DFT results

| Formula | Space group | Functional | Remark | Result | experimental value |
|---|---|---|---|---|---|
| Nd2HgO4 | C2/m, #12 | HSE06 | 4f levels left out | calculated smallest direct gap 3.85 eV; calculated band gap including spin-orbit coupling 3.76 eV; calculated direct gap Eg,dir with spin-orbit coupling included 3.85 eV | - |
| TaP2O7 | Pa-3 | HSE06 | - | calculated smallest direct gap 1.57 eV | - |
| Li8CoN3 | C2/m, #12 | HSE06 | - | calculated smallest direct gap 1.48 eV | - |
| BaInBi | P3m1, #156 | HSE06 | - | calculated smallest direct gap 0.69 eV; calculated band gap including spin-orbit coupling 0.28 eV; calculated direct gap Eg,dir with spin-orbit coupling included 0.30 eV | - |
| KCaRuCl6 | P-31c | HSE06 | - | calculated smallest direct gap 2.20 eV | - |
| Rb2PaTaO6 | P4mm, #99 | HSE06 | - | calculated smallest direct gap 4.86 eV; calculated band gap including spin-orbit coupling 4.75 eV; calculated direct gap Eg,dir with spin-orbit coupling included 4.82 eV | - |
| Mn2P4O13 | C2221, #20 | HSE06 | - | calculated smallest direct gap 3.32 eV | - |
| C5H12GaN | P21/c, #14 | HSE06 | - | calculated smallest direct gap 6.02 eV; calculated band gap including spin-orbit coupling 6.02 eV | - |
| Li3AsO4·8H2O | P1, #1 | HSE06 | - | calculated smallest direct gap 6.52 eV; calculated band gap including spin-orbit coupling 6.47 eV | - |
| Ba3Y2O5Br2 | I4/mmm, #139 | HSE06 | - | calculated smallest direct gap 5.23 eV; calculated band gap including spin-orbit coupling 5.16 eV | - |
| K2Li2PaSe4 | C2/m, #12 | HSE06 | - | calculated smallest direct gap 2.24 eV | - |
| kotoite-type Mg3(BO3)2 | - | HSE06 | - | calculated smallest direct gap 7.62 eV; calculated band gap including spin-orbit coupling 7.27 eV | - |
| Cu6Se2S | C2/m | HSE06 | - | calculated smallest direct gap 0.65 eV; calculated band gap including spin-orbit coupling 0.48 eV; calculated direct gap Eg,dir with spin-orbit coupling included 0.66 eV | - |
| Rb(N2)(N3) | Pmmn, #59 | HSE06 | - | calculated smallest direct gap 4.46 eV; calculated band gap including spin-orbit coupling 4.43 eV | - |
| AgCoF4 | P-1, #2 | r²SCAN+U | - | calculated smallest direct gap 0.76 eV | - |
| Sr2Hf7O16 | R-3, #148 | HSE06 | - | calculated smallest direct gap 6.34 eV; calculated band gap including spin-orbit coupling 6.14 eV; calculated direct gap Eg,dir with spin-orbit coupling included 6.34 eV | - |
| Bi2O3 | R-3c, #167 | r2SCAN | - | calculated smallest direct gap 3.09 eV; calculated band gap including spin-orbit coupling 2.32 eV | Bi2O3 (cubic): band gap = 2.9 eV (300 K, approximate); Bi2O3 (β, tetragonal, P-421c): band gap = 2.58 eV |
| Ba3SrO4 | Pm-3m, #221 | GW (G₀W₀@r²SCAN) | - | calculated smallest direct gap 4.05 eV; QP renormalization factor Z_VBM 0.76; QP weight at the CBM 0.84; calculated band gap including spin-orbit coupling 3.95 eV; calculated direct gap Eg,dir with spin-orbit coupling included 3.95 eV | - |
| KNaNpBr6 | P-31c, #163 | HSE06 | - | calculated smallest direct gap 3.08 eV | - |
| NaBaMoN3 | C2/c, #15 | HSE06 | - | calculated smallest direct gap 2.07 eV; calculated band gap including spin-orbit coupling 2.07 eV | - |
| K2LaBiS4 | P2/m, #10 | HSE06 | - | calculated smallest direct gap 2.92 eV; calculated band gap including spin-orbit coupling 2.29 eV; calculated direct gap Eg,dir with spin-orbit coupling included 2.40 eV | - |
| Li5CrBr2Cl6 | Cmmm, #65 | HSE06 | - | calculated smallest direct gap 3.57 eV | - |
| MnGaRhO6 | P42nm | HSE06 | - | calculated smallest direct gap 1.09 eV | - |
| Fr2CuMnS4 | Fddd, #70 | HSE06 | - | calculated smallest direct gap 1.00 eV; calculated band gap including spin-orbit coupling 0.83 eV | - |